SrCaAuP (F-43m)
functional: MS2
calculated lowest direct band-gap energy E_dir: 0.846 eV

Cu2MgGeSe4 (I-42m, #121), in the Cu2CdGeSe4 lattice
functional: HSE06 hybrid DFT
calculated lowest direct band-gap energy E_dir: 1.232 eV

disodium disulfide (R3m, #160)
functional: GW (G0W0@HSE06)
calculated lowest direct band-gap energy E_dir: 3.591 eV

Ba2AuO2Br (R-3m, #166)
functional: DFT (PBEsol)
calculated lowest direct band-gap energy E_dir: 2.216 eV